Computed values

With r2SCAN, we obtain for ReYbBa2O6 (Fm-3m) a volume-specific absorption cross-section σ_abs/V of a small sphere in H₂O (400–700 nm) of 3.5 μm²/μm³ and a volume-specific absorption cross-section σ_abs/V of a small sphere in H₂O (700–1350 nm) of 13 μm²/μm³.